First-principles data

Q: What does r2SCAN give for yttrium indium gallium nitride (YIn₂GaN₄) (space group P3m1)?
A: The electron effective mass is 0.14 m_e.

Q: What does r2SCAN+rVV10 give for copper chromium sulfide (Cu₂CrS₄) (space group P4̄2m)?
A: The volume is 19.8 Å³/atom.

Task: estimate the PBEsol result for B3N2As (space group P3m1) (at 4 GPa).
Answer: density of states within about 0.2 eV of the Fermi level 0.106 states/eV per atom, Drude plasma energy (mean over directions) 4.744 eV, Drude plasma energy (in the basal plane) 5.122 eV, Drude plasma energy (along c) 3.879 eV, resistivity times mean free path, ρλ (mean over directions) 18.18 10⁻¹⁶ Ω m² and resistivity times mean free path, ρλ (in the basal plane) 16.17 10⁻¹⁶ Ω m²

Q: What does PBEsol give for BaSI (space group Immm)?
A: The static dielectric constant is 7.4.